Simulation summary

low-density amorphous structure of InGaZnO$_{4}$ at 5.53 grams per cubic centimetre, O atom (bonded to 2 In and 1 Ga; 3.99 Å from the defect) at an O vacancy (charge +2; the missing O was bonded to 2 In and 2 Zn; nearest metals In at 2.0 Å, Zn at 2.5 Å, In at 2.6 Å, Zn at 3.1 Å and Zn at 3.3 Å) / HSE06 on r2SCAN geometries (remark: such values missed their lab check; a learned potential made the glass; includes a lasting rearrangement of the glass) / C_Q(¹⁷O) 6.26 MHz